Task: estimate the rev-vdW-DF2 result for CCHC(C)CHCHCC on Ru(0001) with 2.0 preadsorbed CN per nm² (in-plane cell area 1.02 nm²).
Answer: net Bader charge of the adsorbate -1.44 e, Δφ on adsorption -0.75 eV and ω_max of the adsorbate (harmonic) 3100 1/cm

Q: What does r2SCAN+rVV10 give for EtOH adsorbed on amorphous HfO2 with 6.7 OH per nm² (0.84 intact molecules per nm²) (remark: one small patch, and a learned potential made the glass)?
A: The net Bader charge of the adsorbate is 0.01 e and the vacuum level shift upon adsorption is -0.17 eV.

Task: estimate the r2SCAN+rVV10 result for MeSH adsorbed on bare Cu(111) (coverage 1.14 per nm², intact).
Answer: net Bader charge of the adsorbate 0.09 e and ΔΦ -0.98 eV

Q: What does rev-vdW-DF2 give for H2 on I-precovered Rh(111) (6.0 I/nm²) (in-plane cell area 1.01 nm²)?
A: The net Bader charge of the adsorbate is 0.03 e, the Δφ on adsorption is -0.13 eV and the ω_max of the adsorbate (harmonic) is 2488 1/cm.

Task: estimate the rev-vdW-DF2 result for atomic Mo bound to the boron-modified Mo(110) surface (23.2 B adatoms per nm²) (in-plane cell area 1.12 nm²).
Answer: net Bader charge of the adsorbate 0.77 e, Δφ on adsorption -1.04 eV and ω_max of the adsorbate (harmonic) 276 1/cm

Q: What does r2SCAN+rVV10 give for IF5 adsorbed on the α-cristobalite SiO2 (101) surface (4.9 single silanols nm⁻²) (0.61 intact molecules per nm²)?
A: The net Bader charge of the adsorbate is -0.03 e and the vacuum level shift upon adsorption is 0.28 eV.

Task: estimate the rev-vdW-DF2 result for surface-bound Ta(CH3NCH2) on silicon-terminated TaSi2(10-12).
Answer: net Bader charge of the adsorbate 0.08 e, work function shift on adsorption at 1 adsorbate per 1.53 nm² -0.56 eV and ω_max of the adsorbate (harmonic) 2990 1/cm

Task: estimate the r2SCAN+rVV10 result for SiH2(NMe2)2 adsorbed on Si(100)-(2×1), with one H on each dimer atom (0.85 intact molecules per nm²).
Answer: net Bader charge of the adsorbate -0.01 e and vacuum level shift upon adsorption -0.30 eV

Task: estimate the rev-vdW-DF2 result for cyclo[CCHCHCHCH] adsorbed on Mo/Si-terminated tetragonal MoSi2(110).
Answer: net Bader charge of the adsorbate -1.05 e, work function shift on adsorption at 1 adsorbate per 1.25 nm² -0.42 eV and ω_max of the adsorbate (harmonic) 3136 1/cm

Task: estimate the r2SCAN+rVV10 result for adsorbed SiHCl3 on amorphous Al2O3 at an OH coverage of 7.2 groups per nm² (0.90 intact molecules per nm²) (remark: one small patch, and a learned potential made the glass; the surface is metastable, as it has a lower form; at best metastable, as a reacted form is lower in r2SCAN+rVV10; a bond of the surface opens).
Answer: net Bader charge of the adsorbate 0.01 e and vacuum level shift upon adsorption 0.61 eV

Q: What does r2SCAN+rVV10 give for SiF2 on unpassivated, bare W(110) (0.88 intact molecules per nm²)?
A: The net Bader charge of the adsorbate is -0.44 e and the ΔΦ is 0.37 eV.

Q: What does rev-vdW-DF2 give for HCN on C-precovered Ir(111) (3.9 C/nm²) (in-plane cell area 1.03 nm²) (remark: the search may have missed a lower arrangement of the layer)?
A: The net Bader charge of the adsorbate is -0.01 e, the Δφ on adsorption is -1.19 eV and the ω_max of the adsorbate (harmonic) is 3368 1/cm.

Task: estimate the rev-vdW-DF2 result for OSiO adsorbed on Al-terminated θ-CuAl2(001) (remark: the surface itself rearranges).
Answer: net Bader charge of the adsorbate -2.45 e, work function shift on adsorption at 1 adsorbate per 1.46 nm² 0.19 eV and ω_max of the adsorbate (harmonic) 650 1/cm

Q: What does r2SCAN+rVV10 give for H2O adsorbed on fluorinated hexagonal La2O3(0001), with 15.0 F per nm² (0.83 intact molecules per nm²) (remark: one of several forms of this termination; the surface is metastable, as it has a lower form; a bond of the surface opens)?
A: The net Bader charge of the adsorbate is 0.03 e and the vacuum level shift upon adsorption is -0.09 eV.

Q: What does r2SCAN+rVV10 give for adsorbed PH3 on the hydroxylated (-111) surface of monoclinic ZrO2, with 4.5 bridging OH groups per nm² (0.75 intact molecules per nm²)?
A: The net Bader charge of the adsorbate is 0.05 e and the vacuum level shift upon adsorption is -0.27 eV.

Task: estimate the rev-vdW-DF2 result for surface-bound SiH2OCH3 on silicon-terminated NbSi2(10-12) (remark: the surface itself rearranges).
Answer: net Bader charge of the adsorbate -0.74 e, work function shift on adsorption at 1 adsorbate per 1.53 nm² -0.52 eV and ω_max of the adsorbate (harmonic) 3052 1/cm